{"formula": "InGaZnO₄ in a low-density amorphous state at 5.24 g/cm³", "case": "O atom (bonded to 1 In and 2 Ga at 1.83 to 2.28 Å), defect-free, melt-quenched sample 7", "xc": "LAK on r2SCAN geometries", "remark": "such values missed their lab check; a learned potential made the glass", "quadrupole coupling C_Q of ¹⁷O [MHz]": -4.14}
{"formula": "amorphous 5:1:6 indium-gallium-zinc oxide", "case": "O atom (bonded to 2 In and 2 Zn; 3.47 Å from the defect) at interstitial H (charge +1; as a hydroxyl; nearest metals Zn at 2.3 Å, In at 2.4 Å, In at 2.5 Å, Zn at 2.6 Å and In at 3.0 Å)", "xc": "LAK on r2SCAN geometries", "remark": "such values missed their lab check; a learned potential made the glass", "quadrupole coupling C_Q of ¹⁷O [MHz]": -3.29}